Computed values

At the hybrid DFT (HSE06) level, Zn on Si's site near the interface of amorphous SiO2 on amorphous InGaZnO4 (2.3 Å into the amorphous SiO2 from interface 1, at a site bonded to 4 O) (remark: one site in one model; includes a wider rearrangement of the stack; involves a charge at which the stack's own anions bond to each other; not converged with the cell's size; this method missed its lab check; includes rebonding) shows a vertical level above valence band of amorphous InGaZnO4 (charge +1 to 0) of 3.23 eV, a relaxation energy after the vertical transition (charge +1 to 0) of 1.84 eV, a vertical level above valence band of amorphous InGaZnO4 (charge 0 to +1) of -0.06 eV, a relaxation energy after the vertical transition (charge 0 to +1) of 1.46 eV and a mass-weighted displacement ΔQ between the charge states (+1/0) of 15.0 amu^½ Å.